Calculated properties

Within GGA-PBEsol, Nb3Pd in Cmmm, no. 65 is found to have a Fermi-surface average of v_F of 4.558 10⁵ m/s, a direction-averaged Drude plasma frequency of 6.096 eV, a mean ρ_0 × λ over crystal directions of 7.618 10⁻¹⁶ Ω m² and a total energy with respect to the Pm-3n structure of -8.53 meV atom⁻¹.